First-principles data

Sc5GeAs2 (Pnma, No. 62), (011)-oriented surface by r2SCAN+rVV10 -> work function 3.76 eV
perovskite CaZrS3 (Pnma, No. 62) by r2SCAN+rVV10 -> compression modulus 76 GPa